With r2SCAN, we obtain for W2IrPt5 (space group Amm2) a formation energy per atom of -0.22 eV/atom.

Calculations on Fe3Co2Ir2Cu (space group P4mm) (1 + 1 superlattice) with WC yield a magnetization M of 1.57 μB per atom.

Calculations on monoclinic Ta2CoAgCu4 (space group P21/m) (2 + 2 superlattice) with PBEsol yield an electronic DOS in a window of about ±0.4 eV centered on the Fermi energy of 0.526 states/eV per atom.

With HSE06, we obtain for orthorhombic LuGe (space group Cmcm) an electronic DOS in a window of about ±0.4 eV centered on the Fermi energy of 0.356 states/eV per atom.